Computed values

(11-20)-oriented Ba7CaIr2O12 surface in R32, outermost layer 2 Ba, subsurface 2 O, from the bulk band edges by r2SCAN (remark: The ionisation energy lies outside the usual range, so it may be wrong) -> IP 2.10 eV
(100)-oriented La2CuSbS5 surface in Ima2, outermost layer a half-occupied layer of LaSbS, subsurface 2 S, from the bulk band edges by HSE06 -> IP 5.29 eV
(100)-oriented Ba2PtHfO6 surface in Fm-3m, outermost layer Ba2O2, subsurface PtHfO4, from the bulk band edges by HSE06 -> IP 3.75 eV
(100)-oriented Ba2TbNbO6 surface in I4/m, outermost layer O, subsurface O and Ba2TbNbO2, from the bulk band edges by HSE06 (remark: 4f levels left out) -> IP 6.77 eV
(10-14)-oriented SrZrN2 surface in R-3m, outermost layer N, subsurface SrZr, from the bulk band edges by HSE06 -> IP 3.32 eV
(010)-oriented wurtzite-derived Mg2PN3 surface, outermost layer N, subsurface Mg2P, from the bulk band edges by r2SCAN -> IP 4.92 eV
(10-10)-oriented barium cadmium tantalate surface in P-3m1, outermost layer a half-occupied layer of BaCdO, subsurface 2 O, from the bulk band edges by HSE06 -> IP 5.82 eV
(001)-oriented CaMgGe surface in Pnma, outermost layer Ca, subsurface Ge, from the bulk band edges by HSE06 -> IP 2.47 eV
(10-12)-oriented ScAlTeO6 surface in P-31c, outermost layer 2 O, subsurface 2 O and AlTe, from the bulk band edges by r2SCAN -> IP 8.03 eV
(110)-oriented ZnAlCrS4 surface in Imma, outermost layer a half-occupied layer of Zn, subsurface 2 S, from the bulk band edges by r2SCAN -> IP 6.42 eV
Ba3GeO in Pnma, (001) surface, ending in 2 Ba over Ba, from the bulk band edges by HSE06 -> IP 1.80 eV
(001)-oriented Sr2SnVO6 surface in P21/c, outermost layer Sr2O2, subsurface 2 O, from the bulk band edges by r2SCAN+U -> IP 2.66 eV
(110)-oriented chalcopyrite MgSnSb2 surface, outermost layer MgSnSb2, subsurface MgSnSb2, from the bulk band edges by HSE06 -> IP 5.07 eV
(001)-oriented BeCdSn2P4 surface in I-4, outermost layer a half-occupied layer of P, subsurface BeSn, from the bulk band edges by r2SCAN -> IP 5.46 eV
MgHgCd2S4 in I-42m, (001) surface, ending in half a plane of Cd over 2 S, from the bulk band edges by r2SCAN+rVV10 -> IP 5.91 eV
(101)-oriented zircon-type lutetium orthovanadate surface, outermost layer Lu, subsurface 2 O, from the bulk band edges by r2SCAN -> IP 6.35 eV
(001)-oriented Cu2UO2(PO4)2 surface in C2/m, outermost layer a half-occupied layer of Cu, subsurface O, from the bulk band edges by r2SCAN -> IP 7.31 eV
(001)-oriented scheelite-type potassium perrhenate surface, outermost layer 2 O, subsurface KRe, from the bulk band edges by r2SCAN -> IP 8.04 eV
(310)-oriented Bi2(SO4)(TeO3)2 surface in C2/c, outermost layer Bi, subsurface BiO, from the bulk band edges by r2SCAN -> IP 6.38 eV
(10-12)-oriented 4H-strontium manganite surface in P63/mmc, outermost layer a half-occupied layer of O, subsurface Mn, from the bulk band edges by r2SCAN+U -> IP 6.20 eV
(110)-oriented Cu4CdZnSn2S8 surface in P-42m, outermost layer a half-occupied layer of Cu4S4, subsurface CdZnSn2S4, from the bulk band edges by HSE06 -> IP 5.76 eV
Cs3SmP2S8 in P21/c, (101) surface, ending in Cs (out of CsS) over half a plane of S, S, S (out of CsS), CsS, 2 P (out of CsP2S), CsS (out of CsP2S), Sm, 2 S, Cs (out of CsS), 2 S, half a plane of S, S, S (out of CsS) and 2 S, from the bulk band edges by r2SCAN+rVV10 (remark: 4f levels left out) -> IP 4.56 eV
HgCdS2 in R3m, (11-20) surface, ending in HgCdS2 over HgCdS2, from the bulk band edges by HSE06 -> IP 6.28 eV
(100)-oriented Ba4Hf3S10 surface in I4/mmm, outermost layer Ba4Hf3S10, subsurface Ba4Hf3S10, from the bulk band edges by HSE06 -> IP 5.30 eV
(010)-oriented Ba4Sb2SiSe11 surface in Cmc21, outermost layer Se, subsurface Se, from the bulk band edges by r2SCAN+rVV10 -> IP 4.92 eV
monoclinic BaBiO3 in C2/m, (001) surface, ending in half a plane of Bi over 2 O, from the bulk band edges by HSE06 -> IP 3.80 eV
(01-12)-oriented InCrF6 surface in R-3, outermost layer F, subsurface 2 F, from the bulk band edges by HSE06 -> IP 10.24 eV
(100)-oriented TeSeO4 surface in Cc, outermost layer O, subsurface TeSeO2, from the bulk band edges by HSE06 -> IP 7.72 eV
(130)-oriented hafnium trisulfide surface in Cmcm, outermost layer S, subsurface S (out of HfS), Hf (out of HfS), S and S, from the bulk band edges by r2SCAN+rVV10 -> IP 5.83 eV
(001)-oriented La4Cu6MnS10 surface in P-1, outermost layer a half-occupied layer of S, subsurface Cu, from the bulk band edges by r2SCAN -> IP 5.16 eV
(102)-oriented Ba2In5P5 surface in Pnma, outermost layer 2 In, subsurface 2 P, from the bulk band edges by r2SCAN+rVV10 -> IP 3.58 eV
spinel MnFe2O4 in Fd-3m, (100) surface, ending in half a plane of Mn over 2 O, from the bulk band edges by r2SCAN+U -> IP 5.02 eV